Rb₄SeS (No. 123)
functional: r2SCAN
remark: doubtful: it includes the strain energy of another functional's geometry
formation energy referenced to the Fm-3m phases of Rb₂Se and Rb₂S: 2.714 meV/atom